Simulation summary

Crystal  Space group  Theory  Remark  Result
Mo1 N2 Y1  Pnma  r2SCAN meta-GGA  without scattering by electrons; metallic, and in good metals electrons carry most of the heat; the lattice part leaves out scattering by electrons, so may be too high  κL along a at 300 K (BTE, r2SCAN) 21.25 W m-1 K-1; phonon thermal conductivity along b at 300 K from r²SCAN Boltzmann transport calculations 32.92 W m-1 K-1; κL,c(300 K) from DFT (r2SCAN) + phonon BTE 18.64 W m-1 K-1; κL (avg., isotopically pure, 300 K, r2SCAN-BTE) 25.69 W m-1 K-1; maximum directional lattice thermal conductivity at 300 K from the Boltzmann transport equation with r2SCAN 32.92 W m-1 K-1
Ga1 Ge1 N1 Sr2  P2_1/m  r²SCAN+rVV10  -  κL along a at 300 K (BTE, r2SCAN) 3.69 W m-1 K-1; phonon thermal conductivity along b at 300 K from r²SCAN Boltzmann transport calculations 5.98 W m-1 K-1; κL,c(300 K) from DFT (r2SCAN) + phonon BTE 2.65 W m-1 K-1; MFP below which phonons contribute 50% of κ_lat at 300 K (r²SCAN, BTE) 31.1 nm; κL (avg., isotopically pure, 300 K, r2SCAN-BTE) 4.28 W m-1 K-1; fractional four-phonon contribution to the inverse lifetime of heat-carrying phonons at 300 K from Boltzmann transport theory at the r2SCAN level 7.1 %